First-principles data

At the GFN1-xTB (tight binding) level, molybdenum triselenide (MoSe3) (space group Im-3) shows a highest zone-center phonon frequency of the computed cell of 240.0 1/cm.
According to r²SCAN, In6PSb2As3 (space group C2) has a highest zone-center phonon frequency of the computed cell of 290.6 1/cm and an In6PAs5–In6PSb5 mixing energy (C222 endmembers as reference) of 13.12 meV atom⁻¹.
According to r²SCAN, lanthanum hafnate (La2Hf2O7) (space group C2/m) has a highest zone-center phonon frequency of the computed cell of 797.9 1/cm.
According to PBEsol, the francium gold sulfide FrAu3S2 (space group C2/m) has a highest zone-center phonon frequency of the computed cell of 340.1 1/cm.
According to r²SCAN, KNaLiVSe4 (space group I-4) has a highest zone-center phonon frequency of the computed cell of 368.3 1/cm.
At the MACE-MPA-0 (machine-learned potential) level, the Mn-Fe-Al-In compound Mn2Fe4Al3In3 (space group I4/mmm) shows a highest zone-center phonon frequency of the computed cell of 274.9 1/cm.
At the PBEsol level, the calcium aluminum gallium oxide Ca2Al7GaO14 (space group P1) shows a highest zone-center phonon frequency of the computed cell of 914.4 1/cm and a CaGa4O7–CaAl4O7 mixing energy (C2/c endmembers as reference) of 1.309 meV atom⁻¹.
According to SevenNet-l3i5 (machine-learned potential), SrIrFeGe2 (space group F222) has a highest zone-center phonon frequency of the computed cell of 248.6 1/cm.